{"formula": "Hf2Zr2VSe10", "sg": "C2/m, #12", "case": "two-dimensional crystal, 2 layers", "xc": "r2SCAN+D3(BJ)", "N(E) within ~0.2 eV of E_F [states/eV per atom]": 0.192, "spin polarisation in the vicinity of the Fermi level [%]": 59.66, "maximum site-projected spin moment [μ_B]": 1.353}
{"formula": "Ta2Nb5", "case": "thin (0001)-oriented layer, about 13 Å thick ({111} on the underlying cubic axes), with Mo for the outermost Ta", "xc": "PBEsol", "N(E) within ~0.2 eV of E_F [states/eV per atom]": 1.168}
{"formula": "MgPt5Al2", "sg": "I4/mmm", "xc": "PBEsol", "N(E) within ~0.2 eV of E_F [states/eV per atom]": 0.323, "G_Hill [GPa]": 79.71, "aggregate Young's modulus Y (VRH) [GPa]": 211.2, "elastic tensor component C11 [GPa]": 284.6, "elastic tensor component C12 [GPa]": 148.8, "elastic tensor component C13 [GPa]": 168.7}
{"formula": "Sc3Pt2Ag3", "sg": "P-62m", "case": "(10-10) surface, 12.5 Å film", "xc": "PBEsol", "N(E) within ~0.2 eV of E_F [states/eV per atom]": 0.644}
{"formula": "(100) Mg6AuZn surface", "sg": "I4/mmm, #139", "case": "11.4 Å film", "xc": "mBEEF", "N(E) within ~0.2 eV of E_F [states/eV per atom]": 0.398}
{"formula": "(100) ZrNi5B2 surface", "sg": "Immm, #71", "case": "8.4 Å film", "xc": "LDA", "N(E) within ~0.2 eV of E_F [states/eV per atom]": 0.535}
{"formula": "(100) ScTa2Ru surface", "sg": "Immm, #71", "case": "9.5 Å film", "xc": "r2SCAN+SOC", "N(E) within ~0.2 eV of E_F [states/eV per atom]": 1.011}
{"formula": "chromium diboride (CrB2)", "sg": "R-3m, #166", "case": "(11-20) surface plane, 8.7 Å film", "xc": "r2SCAN", "N(E) within ~0.2 eV of E_F [states/eV per atom]": 0.286, "spin polarisation in the vicinity of the Fermi level [%]": 25.31, "maximum site-projected spin moment [μ_B]": 1.775}